DFT results

r2SCAN+U gives Ca1 Fe4 O12 Sr3 (P4/mmm, #123) a calculated band gap Eg of 0.0 eV.

HSE06 gives As1 La3 N1 S1 (P2_1/m, #11) a calculated band gap Eg of 0.0 eV.

HSE06 gives NaBiPd2F8 (I422) a calculated band gap Eg of 3.2 eV.

HSE06 gives C17H10BrNO4 (P21) a calculated band gap Eg of 3.5 eV.

HSE06 predicts that Fe1 Pd2 Se2 (Ibam, #72) has a calculated band gap Eg of 0.0 eV.

HSE06 predicts that Nd2O2(O2) (C2/m) (remark: 4f levels left out) has a calculated band gap Eg of 5.3 eV.

HSE06 gives Cl2 O1 Ra2 (Ibam, #72) a calculated band gap Eg of 4.3 eV.

r2SCAN+rVV10 gives telluronevskite (Bi3TeSe2) a calculated band gap Eg of 0.0 eV.

r2SCAN predicts that Co2 Ga1 La1 (Pmma, #51) has a calculated band gap Eg of 0.0 eV.

HSE06 gives Sb2 Te1 Zn1 (R3m, #160) a calculated band gap Eg of 0.3 eV.

HSE06 gives Li1 O8 U3 (Amm2, #38) a calculated band gap Eg of 3.5 eV.

r2SCAN gives Ge1 La1 Pd2 Pt1 (I4mm, #107) a calculated band gap Eg of 0.0 eV.

r2SCAN gives Pd9 Sc1 Ti2 (P4/mmm, #123) a calculated band gap Eg of 0.0 eV.

HSE06 gives As2 Ca1 Fe1 Ru1 (I-4m2, #119) a calculated band gap Eg of 0.0 eV.

HSE06 gives Br5 K3 Mn1 (I4/mcm, #140) a calculated band gap Eg of 4.7 eV.

r2SCAN predicts that Ca2 Cu2 Sr1 (P4/mbm, #127) has a calculated band gap Eg of 0.0 eV.